Calculated properties

Task: estimate the RPBE-D3//r2SCAN+rVV10 result for CoCp(CO)2 adsorbed on amorphous Al2O3 with 7.2 OH per nm² (coverage 0.90 × 10¹⁴ cm⁻², molecular state) (remark: not checked against measurements; one small patch, and a learned potential made the glass; the surface is metastable, as it has a lower form).
Answer: energy of adsorption, negative when adsorption is favorable -0.82 eV

Task: estimate the RPBE//rev-vdW-DF2 result for CH4 adsorbed on the O-precovered (14.5 nm⁻²), Si-terminated (112) surface of tetragonal MoSi2 (A = 1.24 nm²) (remark: the same calculation in rev-vdW-DF2 missed its lab check on clean surfaces; the surface itself rearranges; the layer has a lower arrangement that the search missed; may include a further rebuilding of the surface).
Answer: E_ad (negative = bound) 0.10 eV and ΔΔE_ads vs. clean surface (positive = weaker binding) 0.04 eV

Task: estimate the RPBE//rev-vdW-DF2 result for O2 on Ir(111) with 9.7 preadsorbed O atoms per nm² (A = 1.03 nm²) (remark: the same calculation in rev-vdW-DF2 missed its lab check on clean surfaces; the layer rearranges into a higher form than its reference, and a lower one may exist; the search may have missed a lower arrangement of the layer).
Answer: E_ad (negative = bound) 0.32 eV and ΔΔE_ads vs. clean surface (positive = weaker binding) 1.19 eV

Task: estimate the vdW-DF2 result for HCOOH at the θ-TaN(0001) surface, fully NH-terminated on the next N sites (coverage 1.12 × 10¹⁴ cm⁻², molecular state) (remark: not checked against measurements; an idealized termination).
Answer: energy of adsorption, negative when adsorption is favorable -0.37 eV

Task: estimate the RPBE-D3//r2SCAN+rVV10 result for SnCl4 adsorbed on a free monolayer of MoS2 (coverage 0.72 per nm², intact) (remark: not checked against measurements).
Answer: energy of adsorption, negative when adsorption is favorable -0.47 eV

Task: estimate the optB88-vdW//rev-vdW-DF2 result for Ru(EtCp)(dmpd) adsorbed on Ru(0001) precovered with 1.3 dmpd per nm² (1.59 nm² cell, dmpd: 2,4-dimethylpentadienyl) (remark: the same calculation in rev-vdW-DF2 missed its lab check on clean surfaces).
Answer: E_ad (negative = bound) -1.37 eV

Q: What does RPBE-D3//r2SCAN+rVV10 give for atomic H adsorbed on amorphous SiO2 with 4.1 Si-CH3 per nm² (adsorbate density 0.69 nm^-2) (remark: not checked against measurements; one small patch, and a learned potential made the glass; at best metastable, as a reacted form is lower in r2SCAN+rVV10)?
A: The energy of adsorption, negative when adsorption is favorable is -0.04 eV and the adsorption energy relative to ½ H2 is 2.24 eV.

Q: What does optB88-vdW//rev-vdW-DF2 give for adsorbed CH3CH2I on Cu(111) (remark: the same calculation in rev-vdW-DF2 missed its lab check)?
A: The E_ad (negative = bound) is -0.72 eV and the formation energy relative to CH4(g), HI(g) and H2(g) is 0.48 eV.

Q: What does r2SCAN+rVV10 give for Ru(acac)3 adsorbed on β-Si3N4(0001) with 6.0 F and 6.0 NH per nm² (coverage 0.67 per nm², intact) (remark: not checked against measurements)?
A: The energy of adsorption, negative when adsorption is favorable is -0.72 eV.

Task: estimate the CCSD(T)-corrected RPA+rSE//r2SCAN+rVV10 result for MoO2Cl2 on the 2×1 reconstructed Si(100) surface terminated by one Cl per dimer atom (coverage 0.85 × 10¹⁴ cm⁻², molecular state) (remark: not checked against measurements; at best metastable, as a reacted form is lower in r2SCAN+rVV10).
Answer: energy of adsorption, negative when adsorption is favorable -0.33 eV

Task: estimate the RPA@PBEsol//r2SCAN+rVV10 result for HF adsorbed on bare Si0.5Ge0.5(100), with buckled dimers (p(2×2)) (coverage 0.82 per nm², intact) (remark: not checked against measurements; one random arrangement of the alloy).
Answer: energy of adsorption, negative when adsorption is favorable -0.16 eV

Task: estimate the ωB97M-V//r2SCAN+rVV10 result for aniline adsorbed on amorphous HfO2 with 6.7 F per nm² (coverage 0.84 per nm², intact) (remark: not checked against measurements; one small patch, and a learned potential made the glass; the surface is metastable, as it has a lower form).
Answer: energy of adsorption, negative when adsorption is favorable -1.71 eV

Q: What does rev-vdW-DF2 give for SiH3(NiPr2) on p(2×1)-O/Mo(110), 0.5 ML O in threefold hollows (coverage 0.89 × 10¹⁴ cm⁻², molecular state) (remark: not checked against measurements; at best metastable, as a reacted form is lower in r2SCAN+rVV10)?
A: The energy of adsorption, negative when adsorption is favorable is -1.04 eV.

Task: estimate the HSE06-D3//r2SCAN+rVV10 result for SiMe4 adsorbed on bare Cu2O(111) (coverage 0.81 × 10¹⁴ cm⁻², molecular state) (remark: not checked against measurements).
Answer: energy of adsorption, negative when adsorption is favorable -1.01 eV

Task: estimate the r2SCAN+rVV10//rev-vdW-DF2 result for adsorbed W(CO)6 on W(110) (remark: the same calculation in rev-vdW-DF2 missed its lab check).
Answer: E_ad (negative = bound) -0.55 eV and formation energy w.r.t. W(s) + CH4(g) + H2O(g) + H2(g) 12.79 eV

Task: estimate the RPBE-D3//r2SCAN+rVV10 result for RuCp2 adsorbed on a free sheet of graphene (coverage 0.77 × 10¹⁴ cm⁻², molecular state) (remark: not checked against measurements).
Answer: energy of adsorption, negative when adsorption is favorable -0.49 eV

Q: What does r2SCAN+rVV10//rev-vdW-DF2 give for SiH3Cl on Ni/Si-terminated NiSi(111) with 2.6 preadsorbed Si atoms per nm² (A = 1.16 nm²) (remark: the same calculation in rev-vdW-DF2 missed its lab check on clean surfaces)?
A: The E_ad (negative = bound) is -0.34 eV and the ΔΔE_ads vs. clean surface (positive = weaker binding) is 0.03 eV.

Q: What does RPBE-D3//r2SCAN+rVV10 give for H2S adsorbed on 4H-SiC(0001), with one H on each top Si atom (coverage 1.02 per nm², intact) (remark: not checked against measurements)?
A: The energy of adsorption, negative when adsorption is favorable is -0.15 eV.

Task: estimate the r2SCAN+rVV10//rev-vdW-DF2 result for adsorbed CH3CH2CH3 on Si-terminated Mo3Si(110) (remark: the same calculation in rev-vdW-DF2 missed its lab check).
Answer: E_ad (negative = bound) -0.39 eV and E_form using CH4 gas and H2 gas as references 1.11 eV

Q: What does HSE06-D3//r2SCAN+rVV10 give for CH4 adsorbed on Ge(100)-(2×1), with one OH and one H on each dimer, and every OH on the same side of the row (coverage 0.78 per nm², intact) (remark: not checked against measurements)?
A: The energy of adsorption, negative when adsorption is favorable is -0.15 eV.

Task: estimate the RPBE result for CH3 adsorbed on TiN(111), with a full layer of NH in the places of the next N (coverage 1.08 per nm², intact) (remark: not checked against measurements; an idealized termination; at best metastable, as a reacted form is lower in r2SCAN+rVV10; a bond of the surface opens).
Answer: energy of adsorption, negative when adsorption is favorable -0.92 eV

Q: What does rev-vdW-DF2 give for CoH(PF3)4 on the Co/Si-terminated (100) surface of CoSi (remark: this method missed its lab check)?
A: The E_ad (negative = bound) is -0.72 eV and the formation energy w.r.t. Co(s) + HF(g) + PH3(g) + H2(g) is -8.41 eV.

Task: estimate the rev-vdW-DF2 result for Co(tmeda)Cl2 adsorbed on Si-terminated CoSi2(111) (tmeda: tetramethylethylenediamine) (remark: this method missed its lab check; some starts fell apart, so it may be short-lived).
Answer: E_ad (negative = bound) -1.97 eV and formation energy with Co(s), CH4(g), NH3(g), HCl(g) and H2(g) as reference species 3.18 eV

Task: estimate the rev-vdW-DF2 result for adsorbed CH2CHCHCH2 on Rh(211) (remark: this method missed its lab check).
Answer: E_ad (negative = bound) -2.88 eV and E_form using CH4 gas and H2 gas as references 1.89 eV

Q: What does RPBE give for clean ZrN(100) with adsorbed H2S (coverage 0.73 × 10¹⁴ cm⁻², molecular state) (remark: the same calculation in r2SCAN+rVV10 missed its lab check; the program warned about an electronic state; at best metastable, as a reacted form is lower in r2SCAN+rVV10)?
A: The energy of adsorption, negative when adsorption is favorable is -0.18 eV.

Task: estimate the r2SCAN+rVV10 result for CF3 adsorbed on bare anatase TiO2(101) (coverage 0.86 per nm², intact) (remark: not checked against measurements; a self-trapped state could be lower; the gap nearly closes, so it's sensitive to the cell and method).
Answer: energy of adsorption, negative when adsorption is favorable -2.07 eV

Q: What does vdW-DF2 give for Si(nPr)(OMe)3 adsorbed on bare β-Mo2N(001) (coverage 0.69 × 10¹⁴ cm⁻², molecular state) (remark: the same calculation in r2SCAN+rVV10 missed its lab check; the surface is metastable, as it has a lower form)?
A: The energy of adsorption, negative when adsorption is favorable is -1.39 eV.

Task: estimate the rev-vdW-DF2 result for SiF3I adsorption on Si-terminated MnP-type RhSi(011), axes ordered b < a < c (remark: this method missed its lab check).
Answer: E_ad (negative = bound) -0.45 eV and formation energy relative to HF(g), SiH4(g), HI(g) and H2(g) -4.88 eV

Task: estimate the rev-vdW-DF2//r2SCAN+rVV10 result for SiH4 adsorbed on bare wurtzite ZnO(10-10) (coverage 0.75 per nm², intact) (remark: not checked against measurements; at best metastable, as a reacted form is lower in r2SCAN+rVV10).
Answer: energy of adsorption, negative when adsorption is favorable -0.44 eV

Task: estimate the RPBE-D3//r2SCAN+rVV10 result for SiHMe3 adsorbed on bare amorphous InGaZnO4 (coverage 0.86 × 10¹⁴ cm⁻², molecular state) (remark: not checked against measurements; one small patch, and a learned potential made the glass; at best metastable, as a reacted form is lower in r2SCAN+rVV10).
Answer: energy of adsorption, negative when adsorption is favorable -1.02 eV

Q: What does RPBE-D3//r2SCAN+rVV10 give for tBuOH adsorbed on hydroxylated monoclinic ZrO2(-111), with 4.5 bridging OH per nm² (coverage 0.75 × 10¹⁴ cm⁻², molecular state) (remark: not checked against measurements; a bond of the surface opens)?
A: The energy of adsorption, negative when adsorption is favorable is -1.18 eV.

Q: What does ωB97M-V//r2SCAN+rVV10 give for AlMe3 adsorbed on fluorinated bixbyite Y2O3(111), with 3.1 bridging F per nm² (coverage 0.52 × 10¹⁴ cm⁻², molecular state) (remark: not checked against measurements; counts from the monomer, though the vapour can be largely dimers)?
A: The energy of adsorption, negative when adsorption is favorable is -2.57 eV.